Formula & Space group & Theory & Heat of formation [eV/atom] & measured \\
\hline
Al2Ba & Imma & r2SCAN & -0.29 & - \\
SrMo2O7 & R-3m & r2SCAN & -2.42 & - \\
NSc2 & P63/mmc & r2SCAN & -1.38 & - \\
Ca8F48Pa7Te & Fm-3m & PBEsol & -3.68 & - \\
AsSiTi & Pnma & r2SCAN & -0.62 & - \\
MgPt2Cu & P4/mmm & r2SCAN & -0.58 & - \\
Cu2AuO4 & C2/m & r2SCAN & -0.49 & - \\
Nb4O & I4/mmm & r2SCAN & -0.83 & - \\
AcInN2 & Pnma & r2SCAN & -0.73 & - \\
Si5S2 & P-4m2 & r2SCAN+D4 & -0.17 & - \\
Cr3Ni2O12 & P21/c & r2SCAN & -1.49 & - \\
GaIr3 & P63/mmc & r2SCAN & -0.06 & - \\
Fe2MnSiTi2 & Cmcm & r2SCAN & -0.46 & - \\
Ir3Si & I4/mcm & r2SCAN & -0.40 & formation enthalpy -36.7 kcal/mol (298 K) \\
CsF6In2K & Cm & r2SCAN+rVV10 & -2.77 & - \\
AuBi3Ni & P63mc & r2SCAN+rVV10 & 0.06 & - \\
CrSb2O6 & C2/c & r2SCAN+U & -1.85 & - \\
NaAuIn4 & Cmcm & r2SCAN & -0.27 & - \\
Bi2O48Sn17Ti5 & C2 & r2SCANh & -2.06 & - \\
MgZr3Sn3O13 & P63 & HSE06 & -2.58 & - \\
GeRu4SnTa2 & P4/mmm & r2SCAN & -0.37 & - \\
Co2KN2Th & P42/mcm & r2SCAN & -0.43 & - \\
NaNbSeS & P63mc & r2SCAN+rVV10 & -1.32 & - \\
Ga2CrTe4 & P-3m1 & r2SCAN+rVV10 & -0.38 & - \\